According to r²SCAN ΔSCF on r²SCAN+rVV10 geometries, a C atom (in C3H10N, which has no bond to the surface; bonded to 2 H, N and C) of reacted HNEtMe (turned into C3H10N (with H from the slab, with no bond to the surface)) on a-SiO2 functionalized with OH at 4.1 groups/nm² (surface concentration Γ = 0.69 nm⁻²) (remark: its lab check passed, but had no case like this; one small patch, and a learned potential made the glass; the surface is metastable, as it has a lower form; other products may be lower) has a core-level C 1s binding energy (from the vacuum level of the adsorbate-free surface, calibrated to one measured line) of 292.08 eV.
According to r²SCAN ΔSCF on r²SCAN+rVV10 geometries, a C atom (in C6H18N3Sn; bonded to 3 H and N; one of 6 alike) of reacted Sn(NMe2)4 (split into C6H18N3Sn (on Rh) and C2H6N (on Rh)) on bare Rh(111) (coverage 1.01 per nm²) (remark: its lab check passed, but had no case like this; other products may be lower) has a core-level C 1s binding energy (from the Fermi level, calibrated to one measured line) of 285.19 eV.